Calculated properties

* adsorbed molybdenum cluster of 2 atoms on clean monoclinic WO3(001), most stable configuration found, no reaction with the surface: rev-vdW-DF2 (remark: the same calculation in r2SCAN+rVV10 missed its lab check; an atom lies within the surface; may include a change of the surface itself; rests on an intact structure that is metastable against reacting with the surface) cluster binding energy per atom vs. separated adatoms on the surface (positive = bound) -0.27 eV, detachment energy of one atom to an isolated adatom -0.54 eV
* fluorinated m-ZrO2(-111), F areal density 18.0 × 10¹⁴ cm⁻², ligand transfer F* + SnCl4 → Cl* + SnFCl3, which hands Cl to a top Zr atom (originally bonded to 5 F and 3 O), A = 1.33 nm² per surface cell: RPBE//r2SCAN+rVV10 (remark: not checked against measurements; the starting site has a lower form; the surface is metastable, as it has a lower form) ΔE of the deepest bound state found vs. the separated reactants 1.12 eV
* bilayer of GaSe-type GaInSe2 (Se-Ga-In-Se from the bottom) on SnSe2 sliding from AbC AbbA to AbC BccB stacking, stacking notation starts at the bottom, capitals mark anions, common in-plane lattice imposed on the layers: r2SCAN+rVV10 (remark: not checked against measurements) interlayer binding energy (in AbC AbbA stacking) 15.45 meV/Å², sliding energy barrier per cell from AbC AbbA stacking 18.48 meV per unit cell, ΔE/A for sliding out of AbC AbbA stacking 1.444 meV/Å^2, energy barrier to sliding out of AbC BccB stacking 16.15 meV per unit cell
* amorphous Ga-Zn-O with Ga:Zn = 1:5, O atom (bonded to 2 Ga and 1 Zn; 3.64 Å from the defect) at interstitial H (charge -1; as a hydroxyl; nearest metals Zn at 2.5 Å, Zn at 2.5 Å, Zn at 2.6 Å, Zn at 2.6 Å and Zn at 2.9 Å): HSE06 on r2SCAN geometries (remark: such values missed their lab check; a learned potential made the glass; it may ionize in a larger cell; metals trap two of the electrons, and in HSE06 such forms are almost never as stable as charge +1; includes a lasting rearrangement of the glass) ¹⁷O C_Q 5.51 MHz
* C at the Σ5 (310)[001] symmetric tilt grain boundary in fcc Au, most stable interstitial site, one solute atom per 0.54 nm²: r2SCAN meta-GGA (remark: this method missed its lab check) E_seg relative to an interstitial site in bulk Au (negative if bound) -0.88 eV
* diamond cubic Si (Fd-3m), interstitial C next to interstitial N, net spin 1 μB at charge 0 and 0 μB at charge -1: HSE06 hybrid DFT (remark: such values missed their lab check) photoluminescence linewidth at 0 K for recombination of a conduction-band electron with the defect in charge state 0 0.14 eV, full width at half maximum of the emission band at 0 K for hole capture at charge -1 0.14 eV
* H2O2* dissociation to OOH* and H* on the Ir(111) surface with 1.9 preadsorbed EtCp ligands per nm², lateral cell area: 1.61 nm²: harmonic transition-state theory on RPBE//rev-vdW-DF2 (remark: any barrier to entering the layer is left out) log10 of the reactive sticking coefficient at 300 °C, neglecting site blocking by the layer -8.0
* monoclinic GaAl7N8 (Cm), bismuth substitutional on aluminum, ordered alloy, Wyckoff 4b, NN: 4 N, d_avg = 1.89 Å, growth limit of lowest defect formation energy, Δμ(Bi) = 0 eV, Δμ(Al) = -2.23 eV vs. elements: r2SCAN with HSE06 band edges (remark: the defect may not keep this charge in a larger cell; not checked against measurements) formation energy (charge -3, Fermi level at VBM) 21.05 eV